Calculated properties

PBEsol gives the Sn(In) defect in CInZr2 (space group No. 166) (substituted fraction x = 1/7) an energy of substitution of -0.52 eV.

HSE06 gives the Ta(Y) defect in C2SeY2 (space group No. 2) (substituted fraction x = 1/12) (remark: doubtful: the cell isn't fully relaxed) a DOS within ~0.4 eV of EF of 0.200 states/eV per atom.

HSE06 predicts that the Au(Pd) defect (site 1 of 4) in Pd7Pt3 (space group No. 2) (substituted fraction x = 1/21) has a DOS within ~0.4 eV of EF of 1.096 states/eV per atom.

SevenNet-0 (machine-learned potential) predicts that Co5Pd (space group No. 164) has a Voigt–Reuss–Hill shear modulus of 52.86 GPa, a modulus of elasticity (Hill average) of 144.0 GPa, a single-crystal elastic constant C11 of 269.9 GPa, a single-crystal elastic constant C12 of 177.9 GPa, a single-crystal elastic constant C13 of 103.4 GPa and a single-crystal elastic constant C33 of 267.0 GPa.

LDA predicts that the (100) surface of RuIr4 (space group I4/m) (9.0 Å film) has a DOS within ~0.2 eV of EF of 1.240 states/eV per atom.

r2SCAN+D3(BJ)-ATM+SOC predicts that the (100) facet of MgSnZr2 (space group No. 139) (t_film = 4.3 Å) has a work function of 3.77 eV.

SevenNet-0 (machine-learned potential) predicts that the (100) facet of In3Ni (space group No. 136) (t_film = 10.1 Å) has an E_surf of 0.56 J/m^2.

MACE-MPA-0 (machine-learned potential) predicts that the neutral Va(Se) defect (site 3 of 3) in HgSe3Te3Zn5 (space group No. 156) (36-atom cell, chemical potentials of the pure elements) has a ΔEf of 1.84 eV.

r²SCAN gives the Ru(Ni) defect in rhombohedral perovskite LaNiO3 (x_Ru = 25%) a cell length a of 5.529 angstrom, a c lattice constant of 13.52 angstrom, an average of the 6 shortest interatomic distances from the doping site of 1.952 angstrom and a per-atom volume change ΔV/V0 of 5.686 %.

WC gives C5NbSi3W (space group No. 156) a DOS within ~0.4 eV of EF of 0.305 states/eV per atom.

TASK gives the Fe(Ni) defect (site 3 of 3) in Ba6Ni5O15 (space group No. 155) (substituted fraction x = 1/5) (remark: doubtful) a computed widest DOS gap near the Fermi level EF of 0.515 eV.

r²SCAN predicts that the neutral Va(Cs) defect in Cs2H4Pt (space group No. 136) (supercell size: 28 atoms) has a net magnetic moment of the simulation cell (spin only) of 0.999 Bohr magnetons and a maximum spin magnetic moment on a single atom of 0.213 Bohr magnetons.

PBEsol+DMFT gives Mg2CoSn (space group P63/mmc) a computed Eg of 0.00 eV.

LDA predicts that the Pb(Sn) defect in FeNb6Sn2 (space group No. 157) (substituted fraction x = 1/6) has a DOS within ~0.4 eV of EF of 0.826 states/eV per atom.

vdW-DF3-opt1 predicts that the (10-10) facet of Ga4IrRh2Sr (space group No. 166) (t_film = 6.1 Å) has a computed Eg of 0.00 eV.

LDA gives Ti4CuBi2 (space group I4/mcm) a computed Eg of 0.00 eV.